r²SCAN+rVV10 run on Ge(100)-p(2×2) (bare surface, buckled dimers), Ge2H6 adsorbed, supercell area of 1.28 nm² finished: adsorption energy for molecular (undissociated) adsorption, negative if favourable = -0.61 eV
LC-ωPBE-D3(BJ)/SMD//B3LYP-D4 run on Si–O bond cleavage in the silicon oxynitride cluster model Si(OSiH3)2(NH2)-OSiH3 by H3PO4 in aqueous solution, explicit solvation by 3 further H2O, 1 mol dm⁻³ etchant, by an associative mechanism (remark: this method missed its lab check) finished: Gibbs free energy change for forming the third intermediate (adduct) from the isolated reactants at 25 °C = 12.9 kJ mol⁻¹, free energy of the adduct INT4 relative to the isolated reactants at 25 °C = 12.4 kJ mol⁻¹, Gibbs free energy change at 25 °C on going from the separated reactants to transition state 4 (breaking of the Si-O bond) = 29.1 kJ mol⁻¹, relative Gibbs energy of the post-reaction complex (25 °C, separated reactants as zero) = -11.2 kJ mol⁻¹
LDA run on parallel two-layer stack with GaSe (AbbA sites) below and ZrSe2 (CaB sites) above, atomic planes listed from the bottom, A/B/C for anions, layers strained to share one in-plane unit cell (remark: not checked against measurements) finished: valence-band maximum (VBM) vs. vacuum above the slab = -5.661 eV, energy of the conduction band bottom with the top-side vacuum level set to zero = -5.444 eV
transition-state theory with Eckart tunneling on PW6B95-D3(BJ)//ωB97X-D3(BJ) run on gas-phase ligand-exchange reaction NbBr5 + Al(C2H5)3 → Nb(C2H5)Br4 + Al(C2H5)2Br (remark: not checked against measurements; overstated, as the saddle lies below the reactants) finished: log10 k_HPL at 100 °C (k in cm³/molecule/s) = -9.6, log10 k_HPL at 200 °C (k in cm³/molecule/s) = -9.6, log10 k_HPL at 300 °C (k in cm³/molecule/s) = -10.0, log10 k_HPL at 400 °C (k in cm³/molecule/s) = -10.7
binary-encounter-Bethe (BEB) theory on Hartree-Fock orbitals with an ωB97M-V threshold run on gaseous ScCl2(NEtMe), name: dichloro(ethylmethylamido)scandium (remark: not checked against measurements; Hartree-Fock's electronic state may differ from DFT's) finished: total electron-impact ionization cross section at 70 eV = 19.4 Å², total electron-impact ionization cross section at 100 eV = 18.9 Å², total electron-impact ionization cross section at 200 eV = 15.0 Å², total electron-impact ionization cross section at 500 eV = 8.75 Å², total electron-impact ionization cross section at 1000 eV = 5.30 Å²
r²SCAN+rVV10 run on bare Ru(0001), F atom (bonded to C; F-C 1.35 Å; one of 3 alike) of intact adsorbed hexafluoroacetylacetone (enol), coverage 0.99 per nm² finished: height above the topmost non-hydrogen atom of the adsorbate-free surface = 3.2 Å
r²SCAN run on polar orthorhombic ZrO2 (space group Pca2_1) with 6.25% of the cations replaced by La and 3.12% of the anions replaced by H, 0 GPa, Zr30La2O62H2 quasirandom supercell, single configuration (remark: not checked against measurements) finished: Hill bulk modulus, BH = 191 GPa, GH = 98 GPa
HSE run on 4H-SiC, Rh_{i} defect, ground-state structure at each charge state q (remark: the spin is unsure; not checked against measurements) finished: thermodynamic transition level ε(+1/0) relative to the valence band maximum at a hydrostatic volumetric strain of -1.5% = 1.359 eV, thermodynamic transition level ε(+1/0) relative to the valence band maximum at a hydrostatic volumetric strain of +1.5% = 1.219 eV, defect level E(+1/0) − Ev, (001) biaxial strain of -2% = 1.350 eV, defect level E(+1/0) − Ev, (001) biaxial strain of +2% = 1.041 eV, CTL (+1/0) from the valence band edge at -1% strain, [100] uniaxial loading, most favourable orientation = 1.206 eV, CTL (+1/0) from the valence band edge at +1% strain, [100] uniaxial loading, most favourable orientation = 1.201 eV
r²SCAN run on amorphous In-Ga-Zn-O (In:Ga:Zn = 5:1:6), O atom (of a hydroxyl; neighbours Zn at 2.10 Å (which has 4 O), In at 2.25 Å (6 O), In at 2.32 Å (6 O); H at 0.973 Å; 0.97 Å from the defect) at interstitial H (charge +1; as a hydroxyl; nearest metals Zn at 2.3 Å, Zn at 2.5 Å, In at 2.5 Å, In at 2.7 Å and In at 2.9 Å) (remark: such values missed their lab check; a learned potential made the glass) finished: C_Q (e²qQ/h) of ¹⁷O = -6.38 MHz, EFG asymmetry parameter η = 0.32
r²SCAN+rVV10 run on antiparallel bilayer SnSe2 sliding from AbC AcB to AbC BaC stacking, -2% equibiaxial strain, bottom-up stacking notation, uppercase anions (remark: not checked against measurements) finished: shear domain-wall energy per unit length in the FK model = 0.741 eV/nm, line energy of a tensile domain wall in the Frenkel-Kontorova model = 1.226 eV/nm, tensile domain-wall width w from the Frenkel-Kontorova (FK) model = 6.59 nm
r²SCAN+rVV10 run on BuSH adsorbed on Si0.5Ge0.5(100)-(2×1), with one H on each dimer atom, intact molecule, surface coverage 0.82 nm^-2 (remark: not checked against measurements; one random arrangement of the alloy) finished: adsorbate binding energy Eb (more negative = stronger binding) = -0.40 eV
r²SCAN ΔSCF run on GaN, S_{N}-F_{i} pair, charge 0, atom: S with 4 Ga at 2.17 to 2.33 Å and 1 F at 2.34 Å, part of the defect (remark: such values missed their lab check, which had only other elements) finished: S 2p BE shift referenced to the sulfur-on-nitrogen defect with charge +1 = -0.70 eV, initial-state component of the S 2p XPS chemical shift, referenced to sulfur substituting for nitrogen in the +1 charge state = -0.67 eV, final-state screening term in ΔEB(S 2p) relative to S_N(q = +1) = -0.03 eV